Computed values

| compound | system | method | remark | dissolution energy (referenced to the free gas, negative if favorable) [eV] | zero-point energy (ZPE) contribution to the energy of solution [eV] |
|---|---|---|---|---|---|
| densified non-crystalline SiO2 | one triplet O2 molecule, at the minimum-energy site of one simulation cell, centre 2.96 Å from the closest atom of the guest-free glass, closest contact O···O = 2.88 Å | r2SCAN+rVV10 | not checked against measurements; the glass is a bond-switching model; the search can miss sites where the gas takes an electron or reacts | -0.32 | 0.03 |